Computed values

With PBEsol on HSE06 geometries, we obtain for Sc replacing Hf next to Y replacing Hf (Sc_{Hf}–Y_{Hf}) in ordered Hf0.5Zr0.5O2 (Pc, #7) (polar orthorhombic phase, Hf and Zr in alternate (001) planes, charge -1, spin 1/2, about C1 symmetry, nucleus: Hf with 7 O at 2.08 to 2.23 Å, 3.58 Å from the atom with the most spin) (remark: this charge is never the stable one) a site spin magnetisation (Voronoi-cell integration) of -0.004 electrons.
With PBEsol on HSE06 geometries, we obtain for Al replacing Hf next to W replacing Hf (Al_{Hf}–W_{Hf}) in monoclinic HfO2 (charge -1, spin 1, about C1 symmetry, nucleus: Hf with 7 O at 2.03 to 2.27 Å, 3.3 Å from the atom with the most spin) a site spin magnetisation (Voronoi-cell integration) of 0.006 electrons.
Calculations on Al replacing Si next to F replacing C (Al_{Si}–F_{C}) in 4H-SiC (4H polytype, charge +1, spin 1/2, on the hexagonal site of Si and the quasi-cubic site of C, about Cs symmetry, nucleus: Si with 3 C at 1.83 to 1.85 Å, with the most spin, mean of 2 alike) with PBEsol on HSE06 geometries (remark: this charge is never the stable one) yield a site spin magnetisation (Voronoi-cell integration) of 0.212 electrons.
Calculations on a substitutional Ga dopant next to a Co interstitial defect (Ga_{Si}–Co_{i}) in Si (charge 0, spin 1, about C3v symmetry, nucleus: Ga with 4 Si at 2.35 to 2.45 Å and 1 Co at 2.43 Å, part of the defect, 2.43 Å from the atom with the most spin) with r2SCAN on HSE06 geometries yield a site spin magnetisation (Voronoi-cell integration) of 0.072 electrons.
With HSE06 hybrid DFT, we obtain for Al replacing Ti next to Y replacing Ti (Al_{Ti}–Y_{Ti}) in anatase TiO2 (charge -1, spin 1/2, about Cs symmetry, nucleus: Y with 6 O at 2.12 to 2.34 Å, part of the defect, 2.34 Å from the atom with the most spin) (remark: this charge is never the stable one) a site spin magnetisation (Voronoi-cell integration) of -0.001 electrons, an atomic s spin population ρs (PAW sphere) of -0.001 electrons, a p-orbital spin population in the atom's PAW sphere of -0.002 electrons and a d-orbital spin population in the atom's PAW sphere of -0.003 electrons.
Calculations on Al replacing Zr next to a vacant O site (Al_{Zr}–Va_{O}) in m-ZrO2 (charge 0, spin 1/2, on the O site with 3 Zr at a mean 2.09 Å, about C1 symmetry, nucleus: Zr with 6 O at 2.04 to 2.29 Å, 3.45 Å from the atom with the most spin) with DD-PBE0 on HSE06 geometries yield a site spin magnetisation (Voronoi-cell integration) of 0.252 electrons.
With HSE06 hybrid DFT, we obtain for Al on B's site next to B on N's site in h-BN (P63/mmc) (at the measured lattice, charge +1, spin 1/2, about Cs symmetry, nucleus: Al with 3 N at 1.77 to 1.99 Å, part of the defect, 2.19 Å from the atom with the most spin) a site spin magnetisation (Voronoi-cell integration) of 0.128 electrons, an atomic s spin population ρs (PAW sphere) of 0.018 electrons, a p-orbital spin population in the atom's PAW sphere of 0.041 electrons and a d-orbital spin population in the atom's PAW sphere of 0.008 electrons.
Calculations on Y on La's site next to Y on La's site in hexagonal La2O3 (P-3m1) (charge -1, spin 1/2, about C1 symmetry, nucleus: La with 7 O at 2.31 to 2.74 Å, 3.97 Å from the atom with the most spin) with r2SCAN on HSE06 geometries (remark: the defect's images may have set the spin's place) yield a site spin magnetisation (Voronoi-cell integration) of 0.008 electrons.
With PBEsol on HSE06 geometries, we obtain for Si replacing Y next to a vacant O site (Si_{Y}–Va_{O}) in bixbyite Y2O3 (charge +2, spin 1/2, on the Y site with 6 O at a mean 2.28 Å, about C1 symmetry, nucleus: Y with 5 O at 2.19 to 2.46 Å, with the most spin) a site spin magnetisation (Voronoi-cell integration) of 0.217 electrons.
With r2SCAN on HSE06 geometries, we obtain for Ti on Hf's site next to a vacancy of O in HfSiO4 (I41/amd) (charge -2, spin 1, about Cs symmetry, nucleus: Si with 4 O at 1.58 to 1.65 Å, 3.16 Å from the atom with the most spin) a site spin magnetisation (Voronoi-cell integration) of 0.004 electrons.
With PBEsol on HSE06 geometries, we obtain for Ca replacing Ga next to Mn replacing Ga (Ca_{Ga}–Mn_{Ga}) in gallium nitride GaN (charge 0, spin 3/2, about Cs symmetry, nucleus: Ga with 4 N at 1.93 to 1.95 Å, 3.23 Å from the atom with the most spin, mean of 2 alike) a site spin magnetisation (Voronoi-cell integration) of 0.017 electrons.
With DD-PBE0 on HSE06 geometries, we obtain for Zn replacing Si (Zn_{Si}) in zinc blende Si0.5Ge0.5 (an ordered alloy, charge 0, spin 1, about C3v symmetry, nucleus: Zn with 4 Ge at 2.37 to 2.46 Å, part of the defect, 2.46 Å from the atom with the most spin) (remark: probably depends on the cell's size) a site spin magnetisation (Voronoi-cell integration) of 0.132 electrons.
Calculations on an oxygen divacancy (Va_{O}–Va_{O}) in zircon-type ZrSiO4 (charge +1, spin 1/2, about C2v symmetry, nucleus: Si with 2 O at 1.65 Å, with the most spin) with HSE06 hybrid DFT yield a site spin magnetisation (Voronoi-cell integration) of 0.360 electrons, an atomic s spin population ρs (PAW sphere) of -0.005 electrons, a p-orbital spin population in the atom's PAW sphere of 0.081 electrons and a d-orbital spin population in the atom's PAW sphere of 0.010 electrons.
With r2SCAN on HSE06 geometries, we obtain for O replacing P next to Si replacing In (O_{P}–Si_{In}) in indium phosphide InP (charge +1, spin 1/2, about Cs symmetry, nucleus: In with 1 O at 2.27 Å and 3 P at 2.55 to 2.65 Å, 4.02 Å from the atom with the most spin) (remark: this charge is never the stable one) a site spin magnetisation (Voronoi-cell integration) of 0.042 electrons.
Calculations on Ge replacing Si next to P replacing Si (Ge_{Si}–P_{Si}) in β-Si3N4 (P63/m, #176) (charge 0, spin 1/2, about C1 symmetry, nucleus: Si with 4 N at 1.72 to 1.74 Å, 5.93 Å from the atom with the most spin) with r2SCAN on HSE06 geometries (remark: this charge is never the stable one) yield a site spin magnetisation (Voronoi-cell integration) of 0.011 electrons.
With DD-PBE0 on HSE06 geometries, we obtain for Hg replacing Ge (Hg_{Ge}) in rutile GeO2 (charge +1, spin 1/2, about D2h symmetry, nucleus: Hg with 6 O at 2.00 to 2.08 Å, part of the defect and with the most spin) a site spin magnetisation (Voronoi-cell integration) of 0.235 electrons.
With DD-PBE0 on HSE06 geometries, we obtain for Zn on Sn's site next to Zn on Sn's site in rutile SnO2 (P42/mnm) (charge -3, spin 1/2, about Cs symmetry, nucleus: Sn with 6 O at 2.01 to 2.10 Å, 3.69 Å from the atom with the most spin) a site spin magnetisation (Voronoi-cell integration) of 0.000 electrons.